We ran PET-OMat-S (machine-learned potential) on titanium palladium silicide (Ti₂Pd₃Si₂) in #160 and found that its E_form is -0.57 eV per atom. When La₈O₄Se₇S in #1 is calculated with MACE-MPA-0 (machine-learned potential), the E_form is -2.65 eV per atom. When cobalt cadmium arsenide (CoCdAs) in #129 is calculated with MACE-MPA-0 (machine-learned potential), the E_form is -0.08 eV per atom. When Sn₃Si₂GeO₁₂ in #1 is calculated with r2SCAN+D3(BJ) (remark: doubtful: it includes the strain energy of another functional's geometry), the E_form is -2.05 eV per atom.